First-principles data

NbPd4 (I4/m) was studied in LAK, where its density of states within about 0.2 eV of the Fermi level equals 0.667 states/eV per atom.
Within HSE03, SrNiCuGa (#160) is found to have a density of states within about 0.2 eV of the Fermi level of 0.492 states/eV per atom and a mean Fermi velocity of 6.481 10⁵ m/s.
TiPSe (#71) was studied in HISS+SOC, where its density of states within about 0.2 eV of the Fermi level equals 0.125 states/eV per atom.
Within LDA, Ga3Sb2 (#164) is found to have a density of states within about 0.2 eV of the Fermi level of 0.364 states/eV per atom.